Calculated properties

DFT (PBEsol) predicts that Co₄Ag₃ (space group R-3m) (in the Co₄Cu₃ lattice) has a density of states within about 0.2 eV of the Fermi energy of 0.672 states/eV per atom, a spin polarization around the Fermi energy of -56.36 % and a maximum local spin moment of 1.529 Bohr magnetons.